| crystal | symmetry | method | volume [Å³/atom] |
|---|---|---|---|
| Ca$_5$N$_2$Se$_2$ | C2/m, monoclinic | hybrid DFT (HSE06) | 22 |
| Y$_6$SiSe$_3$S$_2$ | C2/m, monoclinic | PET-MAD-S 1.6 (machine-learned potential) | 23 |
| Fe3AlSi2 | P6/mmm | DFT (PBEsol) | 13 |
| CaCu$_9$Cd$_2$ | P4/mbm, tetragonal | DFT (r2SCAN) | 14 |
| Tb2BiO2 | I4/mmm | DFT (r2SCAN) | 20 |
| Sn$_2$SbTe$_3$Se | C2, monoclinic | SevenNet-0 (machine-learned potential) | 34 |
| SnSiO$_3$ | Cmcm, orthorhombic | MACE-MPA-0+D3(BJ) (machine-learned potential) | 12 |
| PdAuSn$_8$ | P2/c, monoclinic | DFT (r2SCAN) | 25 |
| Nb$_3$SeS | Cmcm, orthorhombic | rev-vdW-DF2 | 19 |
| Y$_2$AsTe | C2/m, monoclinic | DFT (PBEsol) | 26 |
| Ni$_3$AlAg$_2$Cu$_9$ | Cm, monoclinic | DFT (PBEsol) | 12 |
| Ta$_2$VMn$_2$Co | Cmcm, orthorhombic | DFT (r2SCAN) | 13 |